Q: What does r²SCAN+D4 give for Ga<sub>2</sub>Si<sub>2</sub>O<sub>7</sub> (110) [C2/m] (slab thickness = 4.8 Å)?
A: The computed lowest direct bandgap is 3.818 eV.

Q: What does HSE06 give for a (100) film of TlHBr2 (about 7 Å thick (on the ordered crystal's own axes), with I for the outermost Br)?
A: The computed lowest direct bandgap is 3.367 eV.